Calculated properties

We ran r²SCAN on P segregated at the Σ5 (310)[001] symmetric tilt grain boundary in bcc Mo (area per solute atom of 0.78 nm²) (remark: not checked against measurements) and found that its E_seg^FS (substitutional site in bulk Mo → most stable site on either fracture surface, negative = bound) is -3.30 eV.
We ran r²SCAN on Co segregant at the Ti-terminated Mo(110)/TiN(111) coincidence interface (Γ = 1/0.98 atoms/nm², 14:13 interface supercell, twisted by 0.8°, TiN lattice strained 0.2% and -2.7%) (remark: not checked against measurements; an idealized interface, with no sites tried inside the TiN) and found that its fracture-surface segregation energy of a solute in Mo, from a bulk substitutional site to the Mo fracture surface, negative if bound is -0.49 eV.